According to r2SCAN, Sr2Cu3O2Se2 (I4/mmm) has a field gradient Vzz (Sr) of -0.55 ×10²¹ V/m², a field gradient's asymmetry (Sr) of 0.00, a quadrupole coupling size (Sr) of 4.02 MHz, a highest NQR line (Sr) of 0.670 MHz, a field gradient Vzz (O) of 10.7 ×10²¹ V/m² and a field gradient's asymmetry (O) of 0.36.